First-principles data

* dinickel phosphide (space group P-62m, hexagonal): r²SCAN, from the Fermi surface average plasma frequency ωp 3.77 eV
* Y5Ga3 (space group P63/mcm, hexagonal): r²SCAN, from the Fermi surface average plasma frequency ωp 1.73 eV
* Hf3InC2 MAX phase: r²SCAN+rVV10, from the Fermi surface average plasma frequency ωp 3.64 eV
* PbSiP (space group P-3m1): r²SCAN, from the Fermi surface average plasma frequency ωp 4.30 eV
* Sr3InGeN2 (space group P21/m): r²SCAN+rVV10, from the Fermi surface average plasma frequency ωp 2.61 eV
* Zr3Ga (space group Pm-3m): r²SCAN, from the Fermi surface average plasma frequency ωp 4.05 eV
* TlZrN2 (space group P63/mmc, hexagonal): r²SCAN, from the Fermi surface average plasma frequency ωp 3.94 eV
* LiCaCu4 (space group P-6m2, hexagonal): PBE, from the Fermi surface average plasma frequency ωp 5.34 eV
* Zr5HTe4 (space group I4/m): r²SCAN, from the Fermi surface average plasma frequency ωp 2.47 eV
* YCrB4 (space group Cmmm, orthorhombic): r²SCAN, from the Fermi surface average plasma frequency ωp 0.63 eV
* Nb5B8S2 (space group P-3m1, trigonal): r²SCAN+rVV10, from the Fermi surface average plasma frequency ωp 4.05 eV
* MnFe3Rh4 (space group R-3m, rhombohedral): r²SCAN, from the Fermi surface average plasma frequency ωp 4.47 eV
* TcMnAs (space group P-62m, hexagonal): r²SCAN, from the Fermi surface average plasma frequency ωp 2.14 eV
* Re2C (space group P63/mmc): r²SCAN, from the Fermi surface average plasma frequency ωp 6.25 eV
* K5Pd2As2 (space group Cmcm, orthorhombic): r²SCAN+rVV10, from the Fermi surface average plasma frequency ωp 1.52 eV
* Zr2SiSb3 (space group P21/m, monoclinic): PBEsol, from the Fermi surface average plasma frequency ωp 2.87 eV
* ScPd2Ga (space group Fm-3m): r²SCAN, from the Fermi surface average plasma frequency ωp 6.01 eV
* NdIrPt2Be2 (space group Pmma, orthorhombic): r²SCAN+rVV10, from the Fermi surface average plasma frequency ωp 5.29 eV
* zirconium sulfocarbide MAX phase (space group P63/mmc, hexagonal): r²SCAN, from the Fermi surface average plasma frequency ωp 3.27 eV
* ThMnRh2 (space group Fm-3m, cubic): r²SCAN, from the Fermi surface average plasma frequency ωp 4.39 eV
* Ca5Ge3 (space group I4/mcm, tetragonal): r²SCAN, from the Fermi surface average plasma frequency ωp 0.79 eV
* In2MoS2 (space group P-6m2): r²SCAN+rVV10, from the Fermi surface average plasma frequency ωp 5.06 eV
* RhIn3 (space group P42/mnm): r²SCAN, from the Fermi surface average plasma frequency ωp 2.61 eV
* TaNb5Te4 (space group P4/mmm, tetragonal): r²SCAN+rVV10, from the Fermi surface average plasma frequency ωp 4.14 eV
* Sc5Pt2Bi (space group I4/mcm, tetragonal): r²SCAN, from the Fermi surface average plasma frequency ωp 1.80 eV
* La3Ir2C2Sb (space group Pmmm, orthorhombic): r²SCAN+rVV10, from the Fermi surface average plasma frequency ωp 4.82 eV
* NbW2Al8 (space group C2/m): PBE, from the Fermi surface average plasma frequency ωp 1.81 eV
* Y3Pd2Si3 (space group Cmcm, orthorhombic): r²SCAN+rVV10, from the Fermi surface average plasma frequency ωp 2.58 eV
* Ba4CdSn6 (space group P-6m2, hexagonal): PBE, from the Fermi surface average plasma frequency ωp 1.67 eV
* TiTaB4 (space group P6/mmm, hexagonal): r²SCAN, from the Fermi surface average plasma frequency ωp 7.12 eV
* Mn2RhH (space group I-4m2): r²SCAN, from the Fermi surface average plasma frequency ωp 2.59 eV
* 413 MAX phase AlTi4N3: r²SCAN, from the Fermi surface average plasma frequency ωp 1.70 eV